First-principles data

When the reaction N2H4* → 2 NH2* on Mo(110) precovered with 1.8 CH2CHCHCH2 per nm² (1.12 nm² cell) is calculated with optB88-vdW//rev-vdW-DF2 (remark: the same calculation in rev-vdW-DF2 missed its lab check on clean surfaces' barriers; the layer has a lower arrangement that the search missed; any barrier to entering the layer is left out), the apparent activation energy relative to the gas-phase reactant is -1.20 eV.
We ran r²SCAN+rVV10//rev-vdW-DF2 on the reaction Ru(cymene)(tmm)* → Ru(CH2C(CH)CH2)(cymene)* + H* on Ru(0001) precovered with 7.5 O per nm² (1.59 nm² cell, cymene: p-cymene, tmm: trimethylenemethane) (remark: the same calculation in rev-vdW-DF2 missed its lab check on clean surfaces' barriers; any barrier to entering the layer is left out) and found that its apparent activation energy relative to the gas-phase reactant is -1.44 eV.
When CH3OH* dissociation to CH2OH* and H* on the Rh(111) surface at a Cp precoverage of 1.9 nm⁻² (1.57 nm² cell) is calculated with RPBE//rev-vdW-DF2 (remark: any barrier to entering the layer is left out), the apparent activation energy relative to the gas-phase reactant is 0.98 eV.
We ran RPBE//rev-vdW-DF2 on SiH3Cl(ad) → SiH2Cl(ad) + H(ad) on Co/Si-terminated CoSi(100) precovered with 8.5 × 10¹⁴ Cl atoms/cm² (1.17 nm² cell) (remark: the surface itself rearranges) and found that its apparent activation energy relative to the gas-phase reactant is 2.07 eV.
We ran r²SCAN+rVV10//rev-vdW-DF2 on the reaction Co(tmeda)Cl2* → CoCl2* + tmeda* on Si-terminated CoSi2(111) precovered with 6.1 I per nm² (1.49 nm² cell, tmeda: tetramethylethylenediamine) (remark: the same calculation in rev-vdW-DF2 missed its lab check on clean surfaces' barriers; the layer rearranges into a higher form than its reference, and a lower one may exist; the search may have missed a lower arrangement of the layer; getting through the layer probably has a higher barrier; the top lies below the separated reactants or products) and found that its apparent activation energy relative to the gas-phase reactant is -0.11 eV.
When the reaction NiCp(NO)* → Ni(Cp)* + NO* on Al/Ni-terminated NiAl(110) precovered with 4.3 C2H5 per nm² (0.94 nm² cell) is calculated with r²SCAN+rVV10//rev-vdW-DF2 (remark: the same calculation in rev-vdW-DF2 missed its lab check on clean surfaces' barriers; the barrier may be too high, as the path starts above the reactants' lowest state; the layer rearranges into a higher form than its reference, and a lower one may exist), the apparent activation energy relative to the gas-phase reactant is -1.53 eV and the ΔETS relative to the clean surface (gas-phase reference for both) is 0.34 eV.
When the reaction Al(CH3)3* → Al(CH3)2* + CH3* on Al-terminated RuAl(100) precovered with 11.2 CO per nm² (1.07 nm² cell) is calculated with optB88-vdW//rev-vdW-DF2 (remark: the same calculation in rev-vdW-DF2 missed its lab check on clean surfaces' barriers; the surface itself rearranges; the layer rearranges into a higher form than its reference, and a lower one may exist; the path may rise further; only an estimate, as no saddle converged), the apparent activation energy relative to the gas-phase reactant is 4.17 eV.
When the reaction Pt(CH3)2(CO)2* → Pt(CH3)(CO)2* + CH3* on Si-terminated PtSi(011) (axes b < a < c) precovered with 5.7 Cl per nm² (1.58 nm² cell) is calculated with optB88-vdW//rev-vdW-DF2 (remark: the same calculation in rev-vdW-DF2 missed its lab check on clean surfaces' barriers), the apparent activation energy relative to the gas-phase reactant is 1.31 eV.
We ran RPBE//rev-vdW-DF2 on Si2Cl6(ads) → SiCl2SiCl3(ads) + Cl(ads) on Ni-terminated δ-Ni2Si(100) (axes b < a < c), Si-precovered at 13.4 nm⁻² (1.05 nm² cell) (remark: the saddle is mainly another motion than the bond's breaking) and found that its apparent activation energy relative to the gas-phase reactant is 1.28 eV.
When the surface reaction SiH2I2* → SiH2I* + I* over IrSi(011), Si-terminated, axes b < a < c, with a preadsorbed Cl density of 8.9 per nm² (1.57 nm² cell) is calculated with r²SCAN+rVV10//rev-vdW-DF2 (remark: the same calculation in rev-vdW-DF2 missed its lab check on clean surfaces' barriers; any barrier to entering the layer is left out; DFT didn't follow the whole path), the apparent activation energy relative to the gas-phase reactant is 0.14 eV.
We ran optB88-vdW//rev-vdW-DF2 on the dissociation of adsorbed TaBr5 into adsorbed TaBr4 and adsorbed Br on the Al-terminated (110) surface of Al3Ta precovered with 7.2 Br per nm² (1.4 nm² cell) (remark: the same calculation in rev-vdW-DF2 missed its lab check on clean surfaces' barriers; the layer has a lower arrangement that the search missed; the surface itself rearranges; the layer rearranges into a higher form than its reference, and a lower one may exist; may include a further rebuilding of the surface; only an estimate, as no saddle converged) and found that its apparent activation energy relative to the gas-phase reactant is 0.37 eV.
We ran optB88-vdW//rev-vdW-DF2 on the HF* → F* + H* step on Si-terminated TaSi2(10-12) carrying a preadsorbed fluorine density of 19.6 per nm² (1.53 nm² cell) (remark: the same calculation in rev-vdW-DF2 missed its lab check on clean surfaces' barriers; the layer has a lower arrangement that the search missed; the surface itself rearranges; counts from the reactant's rearranged layer; the top may be too high, as its layer is in a higher form than the reactant's; may include a further rebuilding of the surface; a lower path, on which other bonds change too, may exist) and found that its apparent activation energy relative to the gas-phase reactant is 1.48 eV.
When the step CH3OH* → CH3O* + H* on hfac-precovered Ir(111) (1.9 hfac/nm²) (1.61 nm² cell, hfac: hexafluoroacetylacetonate) is calculated with r²SCAN+rVV10//rev-vdW-DF2 (remark: the same calculation in rev-vdW-DF2 missed its lab check on clean surfaces' barriers; the barrier may be too high, as the path starts above the reactants' lowest state; any barrier to entering the layer is left out), the apparent activation energy relative to the gas-phase reactant is -0.11 eV.
We ran rev-vdW-DF2 on the reaction C2H2* → 2 CH* on Al/Co-terminated CoAl(110) precovered with 4.4 CO per nm² (0.91 nm² cell) (remark: this method missed its lab check on clean surfaces' barriers; any barrier to entering the layer is left out) and found that its apparent activation energy relative to the gas-phase reactant is -1.19 eV.
We ran optB88-vdW//rev-vdW-DF2 on the reaction MoCl4* → MoCl3* + Cl* on Si-terminated tetragonal MoSi2(112) precovered with 6.5 CH3 per nm² (1.24 nm² cell) (remark: the same calculation in rev-vdW-DF2 missed its lab check on clean surfaces' barriers; the layer has a lower arrangement that the search missed; the surface itself rearranges; the layer rearranges into a higher form than its reference, and a lower one may exist; may include a further rebuilding of the surface) and found that its apparent activation energy relative to the gas-phase reactant is -0.59 eV and its ΔETS relative to the clean surface (gas-phase reference for both) is 2.06 eV.
When H loss from SiH2Cl2* to give SiHCl2* and H* on the Si-terminated (110) facet of Mo3Si already carrying 5.9 I adatoms per nm² (1.35 nm² cell) is calculated with RPBE//rev-vdW-DF2 (remark: any barrier to entering the layer is left out), the apparent activation energy relative to the gas-phase reactant is 2.16 eV.